Simulation summary

| Crystal | Symmetry | Case | Theory | Density of states N(E) averaged over approximately E$_{F}$ ± 0.4 eV [states/eV per atom] | Total energy per atom referenced to zero strain [meV per atom] | Uniaxial stress (+ tensile, − compressive) [GPa] |
|---|---|---|---|---|---|---|
| CaPtGa | Pnma | -1% uniaxial deformation along [100] | PBEsol | 0.522 | 0.469 | -0.849 |